| Formula | Theory | Remark | Interior N 1s BE (depth ≈ 4 Å, vs. E_vac, one-point calibration to experiment) [eV] |
|---|---|---|---|
| GaN(0001), with H on three in four of the top Ga atoms | HSE06 ΔSCF on r²SCAN+rVV10 geometries | its lab check passed, but had no case like this; the slab has an unscreened polarization field | 402.93 |